Simulation summary

[PBEsol] orthorhombic BiCoO3 (bismuth cobaltite) (space group Pnma, orthorhombic), (001) surface plane, 10.6 Å thick film (remark: doubtful: this method may have relaxed the cell to another structure than the given one): density of states within about 0.2 eV of the Fermi level = 0.496 states/eV per atom
[HSE06] rhombohedral Nb2TaTiC3 (space group R3m, rhombohedral): density of states within about 0.2 eV of the Fermi level = 0.379 states/eV per atom